First-principles data

rev-vdW-DF2 gives atomic H adsorbed on Ru(0001) precovered with 1.9 chd per nm² (1.59 nm² cell, chd: 1,3-cyclohexadiene) (remark: this method missed its lab check on clean surfaces; the clean surface's cell may differ in width) a ΔE_ads relative to the clean surface (positive = weaker adsorption) of 0.04 eV.